optB88-vdW//rev-vdW-DF2 predicts that the reaction RuCl4* + SiI3* → RuCl3* + SiClI3* on Ru/Si-terminated CsCl-type RuSi(110) (remark: this method puts whole depositions too far uphill) has a reaction energy with each species adsorbed separately of 1.16 eV. r²SCAN predicts that interstitial B at the coincidence interface of Si-terminated CoSi2(111) with β-Si3N4(0001) (areal solute density 1/0.49 nm⁻², commensurate 4:1 surface cells, θ = 0°, ε(Si3N4) = -1.2%, -1.2%) (remark: this method missed its lab check; an idealized interface, with no sites tried inside the Si3N4; the fracture surfaces are metastable; includes a transfer of charge that parted faces wouldn't have) has a change in ideal work of separation per segregant atom, Rice-Wang thermodynamic model, segregant on the Si3N4 fracture surface (negative if embrittling) of -2.48 eV and a solute-induced change in the work of separation per unit area, with the solute left on the Si3N4 fracture surface of -0.81 J/m2. r²SCAN + transition-state theory with a kT/h prefactor predicts that oxygen vacancy (V_O) in the vicinity of the GeO2/Ge(001) interface (0.6 Å into the amorphous GeO2 from interface 1, total charge 0, reaction: Ge-Ge + H2 → Ge-H + H-Ge) (remark: one path at one site in one model; the bonds that change differ from those named; may include a change elsewhere in the stack; not checked against measurements) has a log10(k_forward [s⁻¹]), ZPE included, at 125 °C of 0.3, a log10(k_forward [s⁻¹]), ZPE included, at 400 °C of 5.7, a common logarithm of the zero-point-corrected back-reaction rate in s⁻¹ at 125 °C of -8.4 and a common logarithm of the zero-point-corrected back-reaction rate in s⁻¹ at 400 °C of 0.6. ωB97M-V/SMD//B3LYP-D4 gives the third transition state in the aqueous cleavage of the Si-N bond of Si(NHSiH3)2(OH)-NHSiH3 (a cluster model of silicon nitride) by water (helped by ethylenediamine) (3 further explicit waters, etchant at 1 mol/L, associative path; at this point: H transfer) a Wiberg bond index of the Si–N bond to the leaving group of 0.55, an IAO-derived charge of the silicon center of 1.74 e and an intrinsic atomic orbital (IAO) charge of the departing nitrogen of -1.03 e. GGA-PBEsol gives the Σ17 (223)[1-10] symmetric tilt grain boundary in fluorite CoSi2 (remark: not checked against measurements; may include another fault beside the boundary; a lower structure may exist; the work of separation may be too high; may not be converged; may depend on the cell's size; the boundary is a wide layer) a work of separation, W_sep of 2.81 J/m2. HISS gives O_{C} in 4H-carborundum in P63mc (at a hexagonal (h) C lattice site, total spin moment 0 μB in the +2 charge state and 1 μB in the +1 charge state) a mass-weighted lattice relaxation ΔQ between the +2 and +1 charge states of 2.45 amu^½ Å and a maximum atomic displacement between charge states +2 and +1 of 0.49 Å. GGA-PBEsol predicts that the zinc-blende phase of GaN in which beryllium substitution for 18.8% of the cations is compensated by vacancies on 6.25% of the nitrogen sublattice (fully relaxed, single Ga39Be9N45 SQS) (remark: the same calculation in HSE06 missed its lab check) has a theoretical electronic band gap (counting any defect levels) of 1.17 eV. B3LYP-D4/C-PCM gives TS3 for Ge–O cleavage by HCl in the GeO2 cluster model GeF3-OGe(OH)3 in aqueous solution (3 further explicit waters, etchant at 1 mol/L, its parts already together, associative path; at this point: H transfer) a Ge–O_LG distance (LG: leaving group) of 1.920 Å and an imaginary frequency magnitude of 483 1/cm.